Ti substituting for Sc at the coincidence interface of Al3Sc(111) with two sheets of graphene, one solute atom per 0.87 nm², matched at 3:16 surface cells, rotated by 30°, graphene strained by 1.8% and 1.8% by r2SCAN+rVV10 (remark: not checked against measurements; an idealized interface, with no sites tried inside the graphene) → free-surface segregation energy from a substitutional site in bulk Al3Sc (negative if bound), solute on the Al3Sc fracture surface -0.23 eV